InSBr (Pmmn) by r2SCAN+rVV10 -> cell volume per atom 26.1 Å^3/atom
Bi2GaReO8 (Pm) by r2SCAN, of the electrons alone, at long wavelengths -> real part of the refractive index 2.063, birefringence 0.209
LaCu5PO (I4/mmm) by r2SCAN+rVV10 -> ρ 7.39 g/cm3, energy above the lowest-energy combination of other phases 6 meV atom⁻¹, cohesive energy of the solid 4.91 eV per atom, DOS at EF 0.21 per eV per atom
PdCu2Cd (P4/mmm) by r²SCAN -> cell volume per atom 14.3 Å^3/atom
Td-MoTe2 by r2SCAN+rVV10 -> average 400–700 nm optical absorption per particle volume for a small spherical nanoparticle in water 6.8 μm² per μm³
Fe2Se3 (Imm2) by r²SCAN -> mh* along the heaviest direction 1.218 m_0, splitting between the top two valence bands at the VBM 0.49 eV
Y2ONCl (I-4m2) by r2SCAN+D4 -> ρ 4.16 g/cm3
Mg6NiGe2H6 (P-3m1) by r²SCAN -> ρ 3.06 g/cm3, energy above the lowest-energy combination of other phases 87 meV atom⁻¹, cohesive energy of the solid 2.66 eV per atom, DOS at EF 0.08 per eV per atom
Na2PdC2 (P-3m1) by r2SCAN, of the electrons alone -> real part of the refractive index 2.558, birefringence 0.979
orthorhombic Bi2Se3 (Pnma), gap: G0W0, wavelength: 589, thickness: 500 by r2SCAN with spin-orbit coupling, by independent particles and with the shift to G0W0's gap, at long wavelengths -> long-wavelength refractive index (IPA + SOC) 4.17, long-wavelength birefringence in the independent-particle approximation with spin-orbit coupling 0.613
Ag3Ir(CN)6 (Im-3m) by r²SCAN -> calculated energy band gap 5.28 eV
Y2Pd6B (P4/mmm), compare: structure by PBE -> DFT-PBE energy gap Eg 0.00 eV
AlB2-type BeB2 by PBEsol -> ωln 38.3 meV, defect-free London length λL 29 nm, clean-limit coherence length 31 nm, spread of SC gap Δ(k) over the FS 15 %, product λ⟨ω²⟩ of EPC constant and mean square phonon frequency 2994 meV²
Na2AuBi (P63/mmc) by r²SCAN -> ρ 7.06 g/cm3, energy above the lowest-energy combination of other phases 43 meV atom⁻¹, cohesive energy of the solid 2.37 eV per atom, DOS at EF 0.05 per eV per atom
LaAuSb (P63/mmc) by r2SCAN+rVV10 -> E_form -1.02 eV per atom
Mg2ZnP2 (P3m1) by r²SCAN -> cell volume per atom 18.3 Å^3/atom